Calculated properties

1. TiCuZnGa (Pmmm, no. 47): r²SCAN plasma frequency 3.45 eV, rms Fermi velocity 3.33 ×10⁵ m/s, resistivity times mean free path 16.4 ×10⁻¹⁶ Ω m², lowest plasma frequency 3.25 eV, highest plasma frequency 3.61 eV, resistivity times mean free path along best axis 13.6 ×10⁻¹⁶ Ω m²
2. La₃GaTe₂ (Fddd, no. 70): r2SCAN+rVV10 plasma frequency 0.97 eV, rms Fermi velocity 1.95 ×10⁵ m/s, resistivity times mean free path 114 ×10⁻¹⁶ Ω m², lowest plasma frequency 0.84 eV, highest plasma frequency 1.09 eV, resistivity times mean free path along best axis 92.4 ×10⁻¹⁶ Ω m²
3. NdPdTl (P6̄2m, no. 189): r²SCAN plasma frequency 3.33 eV, rms Fermi velocity 3.77 ×10⁵ m/s, resistivity times mean free path 19.4 ×10⁻¹⁶ Ω m², lowest plasma frequency 2.84 eV, highest plasma frequency 4.14 eV, resistivity times mean free path along best axis 11.9 ×10⁻¹⁶ Ω m²
4. LaCuZn₄ (P6̄m2, no. 187): r²SCAN plasma frequency 4.64 eV, rms Fermi velocity 5.93 ×10⁵ m/s, resistivity times mean free path 14.5 ×10⁻¹⁶ Ω m², lowest plasma frequency 4.34 eV, highest plasma frequency 5.20 eV, resistivity times mean free path along best axis 12.7 ×10⁻¹⁶ Ω m²
5. Sr₄YTe₅ (I4/m, no. 87): r2SCAN+rVV10 plasma frequency 2.41 eV, rms Fermi velocity 5.11 ×10⁵ m/s, resistivity times mean free path 44.7 ×10⁻¹⁶ Ω m², lowest plasma frequency 2.26 eV, highest plasma frequency 2.68 eV, resistivity times mean free path along best axis 37.5 ×10⁻¹⁶ Ω m²
6. Sr₂Pd₃PtAs₄ (P4̄m2, no. 115): r²SCAN plasma frequency 4.10 eV, rms Fermi velocity 5.18 ×10⁵ m/s, resistivity times mean free path 17.6 ×10⁻¹⁶ Ω m², lowest plasma frequency 1.77 eV, highest plasma frequency 4.86 eV, resistivity times mean free path along best axis 12.7 ×10⁻¹⁶ Ω m²
7. Ag₂ZnSn (P4/mmm, no. 123): r²SCAN plasma frequency 8.38 eV, rms Fermi velocity 13.0 ×10⁵ m/s, resistivity times mean free path 9.39 ×10⁻¹⁶ Ω m², lowest plasma frequency 8.18 eV, highest plasma frequency 8.47 eV, resistivity times mean free path along best axis 9.13 ×10⁻¹⁶ Ω m²
8. La₆BiAs₂Se₃ (C2/m, no. 12): r2SCAN+rVV10 plasma frequency 3.30 eV, rms Fermi velocity 5.59 ×10⁵ m/s, resistivity times mean free path 26.6 ×10⁻¹⁶ Ω m², lowest plasma frequency 2.89 eV, highest plasma frequency 3.70 eV, resistivity times mean free path along best axis 22.0 ×10⁻¹⁶ Ω m²
9. K₃Ce₃GeS₈ (R3̄m, no. 166): r2SCAN+rVV10 plasma frequency 0.16 eV, rms Fermi velocity 0.15 ×10⁵ m/s, resistivity times mean free path 325 ×10⁻¹⁶ Ω m², lowest plasma frequency 0.02 eV, highest plasma frequency 0.20 eV, resistivity times mean free path along best axis 219 ×10⁻¹⁶ Ω m²
10. Pd₃PtZn (C2/c, no. 15): r²SCAN plasma frequency 3.16 eV, rms Fermi velocity 2.11 ×10⁵ m/s, resistivity times mean free path 13.2 ×10⁻¹⁶ Ω m², lowest plasma frequency 2.60 eV, highest plasma frequency 3.72 eV, resistivity times mean free path along best axis 10.1 ×10⁻¹⁶ Ω m²
11. ScMgHfAg (P4mm, no. 99): r²SCAN plasma frequency 3.97 eV, rms Fermi velocity 4.18 ×10⁵ m/s, resistivity times mean free path 14.2 ×10⁻¹⁶ Ω m², lowest plasma frequency 3.00 eV, highest plasma frequency 4.38 eV, resistivity times mean free path along best axis 11.6 ×10⁻¹⁶ Ω m²
12. Sr₄Ru₄O₁₁ (P1, no. 1): r²SCAN plasma frequency 1.92 eV, rms Fermi velocity 3.20 ×10⁵ m/s, resistivity times mean free path 46.1 ×10⁻¹⁶ Ω m², lowest plasma frequency 1.02 eV, highest plasma frequency 2.31 eV, resistivity times mean free path along best axis 34.9 ×10⁻¹⁶ Ω m²
13. V₅Te₈ (C2/m, no. 12): r2SCAN+rVV10 plasma frequency 1.17 eV, rms Fermi velocity 1.84 ×10⁵ m/s, resistivity times mean free path 92.0 ×10⁻¹⁶ Ω m², lowest plasma frequency 1.10 eV, highest plasma frequency 1.21 eV, resistivity times mean free path along best axis 73.2 ×10⁻¹⁶ Ω m²
14. Cs₅Ce₂F₁₂ (C2/m, no. 12): r2SCAN+U plasma frequency 0.16 eV, rms Fermi velocity 0.17 ×10⁵ m/s, resistivity times mean free path 345 ×10⁻¹⁶ Ω m², lowest plasma frequency 0.00 eV, highest plasma frequency 0.28 eV, resistivity times mean free path along best axis 115 ×10⁻¹⁶ Ω m²
15. Sr₅LaTe₆ (C2/m, no. 12): r2SCAN+rVV10 plasma frequency 2.35 eV, rms Fermi velocity 5.47 ×10⁵ m/s, resistivity times mean free path 50.0 ×10⁻¹⁶ Ω m², lowest plasma frequency 2.24 eV, highest plasma frequency 2.52 eV, resistivity times mean free path along best axis 43.4 ×10⁻¹⁶ Ω m²
16. Ni₂CoFe₃(PO₄)₆ (R3, no. 146): r2SCAN+U plasma frequency 1.08 eV, rms Fermi velocity 1.10 ×10⁵ m/s, resistivity times mean free path 50.7 ×10⁻¹⁶ Ω m², lowest plasma frequency 0.85 eV, highest plasma frequency 1.17 eV, resistivity times mean free path along best axis 44.5 ×10⁻¹⁶ Ω m²
17. Ba3Cu2Sn7 (Cmmm): r²SCAN plasma frequency 3.40 eV, rms Fermi velocity 5.52 ×10⁵ m/s, resistivity times mean free path 25.5 ×10⁻¹⁶ Ω m², lowest plasma frequency 2.36 eV, highest plasma frequency 3.97 eV, resistivity times mean free path along best axis 19.7 ×10⁻¹⁶ Ω m²
18. AsTe (P3̄m1, no. 164): r2SCAN+rVV10 plasma frequency 0.91 eV, rms Fermi velocity 4.37 ×10⁵ m/s, resistivity times mean free path 278 ×10⁻¹⁶ Ω m², lowest plasma frequency 0.59 eV, highest plasma frequency 1.04 eV, resistivity times mean free path along best axis 222 ×10⁻¹⁶ Ω m²
19. Hf₃Cu₂Ga₄ (C2/m, no. 12): r²SCAN plasma frequency 3.75 eV, rms Fermi velocity 4.86 ×10⁵ m/s, resistivity times mean free path 17.9 ×10⁻¹⁶ Ω m², lowest plasma frequency 3.01 eV, highest plasma frequency 4.64 eV, resistivity times mean free path along best axis 13.1 ×10⁻¹⁶ Ω m²
20. Ca₃Au₄Ga₄ (Immm, no. 71): r²SCAN plasma frequency 4.56 eV, rms Fermi velocity 6.75 ×10⁵ m/s, resistivity times mean free path 17.3 ×10⁻¹⁶ Ω m², lowest plasma frequency 4.28 eV, highest plasma frequency 5.00 eV, resistivity times mean free path along best axis 14.9 ×10⁻¹⁶ Ω m²
21. FeTeSe (Pmn2₁, no. 31): r²SCAN plasma frequency 2.13 eV, rms Fermi velocity 3.74 ×10⁵ m/s, resistivity times mean free path 45.1 ×10⁻¹⁶ Ω m², lowest plasma frequency 1.67 eV, highest plasma frequency 2.49 eV, resistivity times mean free path along best axis 34.8 ×10⁻¹⁶ Ω m²
22. La₁₂Ru₆In (Im3̄, no. 204): r²SCAN plasma frequency 2.05 eV, rms Fermi velocity 2.16 ×10⁵ m/s, resistivity times mean free path 28.5 ×10⁻¹⁶ Ω m²
23. Ba₂Mg₁₂Zn₅ (R3̄m, no. 166): r²SCAN plasma frequency 3.56 eV, rms Fermi velocity 4.74 ×10⁵ m/s, resistivity times mean free path 20.2 ×10⁻¹⁶ Ω m², lowest plasma frequency 3.33 eV, highest plasma frequency 3.99 eV, resistivity times mean free path along best axis 16.7 ×10⁻¹⁶ Ω m²
24. Nb₁₂Sn₃Te (Pmmm, no. 47): r²SCAN plasma frequency 2.63 eV, rms Fermi velocity 2.17 ×10⁵ m/s, resistivity times mean free path 18.1 ×10⁻¹⁶ Ω m², lowest plasma frequency 2.54 eV, highest plasma frequency 2.69 eV, resistivity times mean free path along best axis 17.4 ×10⁻¹⁶ Ω m²